r2SCAN+rVV10 gives monoclinic Mn1 Se4 Ti1 [P2/m] a net magnetization of 0.51 Bohr magnetons per atom.
PBEsol gives tetragonal Fe1 Ni4 Pd4 [I4/mmm] a net magnetization of 0.77 Bohr magnetons per atom.
MN15-L gives Mn2O3 [Ia-3] a net magnetization of 1.60 Bohr magnetons per atom.
PBEsol+SOC predicts that trigonal Co5 Si1 [P3̄m1] has a net magnetization of 1.17 Bohr magnetons per atom.